First-principles data

| Compound | Space group | System | Method | Remark | Result |
|---|---|---|---|---|---|
| a-SiO2 (4.1 OH/nm²) | - | RuO4 adsorbed on a full inhibitor layer of butyl(dimethylamino)dimethylsilane (bound by SiMe2(nBu)(NMe2) + H* → SiC6H15* + C2H7N; 2.1 per nm²), less one molecule per cell,, 1.45 nm² cell | transition-state theory on rev-vdW-DF2//r2SCAN+rVV10 | not checked against measurements; one patch of a glass that a learned potential made; the slab has a lower form; with estimated vibrations | Ea(molecular desorption, 250 °C) in the Arrhenius rate law 0.27 eV; log10[k_des,mol (s⁻¹)] at 150 °C 12.1; log10[k_des,mol (s⁻¹)] at 250 °C 12.8 |
| monoclinic indium gallium zinc oxide (InGaZnO4) | P2/m, monoclinic | Ga–vacancy complex (Ga(Zn)–V(Zn)), Ga and Zn ordered in rows, charge 0, spin 1/2, about Cs symmetry, nucleus: In with 6 O at 2.12 to 2.22 Å, 2.22 Å from the atom with the most spin | DFT-HSE06 | this charge is never the stable one | indium-115 quadrupole coupling constant eQV_zz/h 150 MHz; ηQ 0.37; spin density integrated over the atom's Voronoi cell -0.005 electrons; l = 0 projected spin population in the atom's PAW sphere -0.006 electrons; p-orbital spin population in the atom's PAW sphere -0.006 electrons; d-orbital spin population in the atom's PAW sphere 0.003 electrons |